Simulation summary

With HSE06, we obtain for a (0001) slab of rhombohedral Zn$_{3}$Cu$_{2}$Rh$_{2}$ (R$\bar{3}$m) (18.1-Å-thick slab) a calculated band gap of 0.00 eV.
With PBEsol, we obtain for a bromine dopant on a tellurium site (4-fold site) in rhombohedral Rh$_{3}$Te$_{8}$ (R$\bar{3}$) (1/24 substitution) a substitution energy of 0.64 eV.
Calculations on cubic ordered Sn$_{0.5}$Si$_{2.5}$N$_{4}$ (F$\bar{4}$3m) with PBEsol yield a volume of 9.1 Å³ per atom.
Calculations on a (100) slab of tetragonal SnAg$_{2}$BeS$_{4}$ (I$\bar{4}$) (8.4-Å-thick slab) with HSE06 yield a calculated smallest direct gap of 2.434 eV.